At the DFT (PBEsol) level, ordered Hf0.5Zr0.5O2 in P-4m2, tetragonal (under 6 GPa pressure) shows a lowest optical phonon frequency at Γ (imaginary shown as negative) of 119.4 cm-1.

According to MACE-MPA-0 (machine-learned potential), AuNi3 in Imm2, orthorhombic has a bulk modulus B0 of 168 GPa.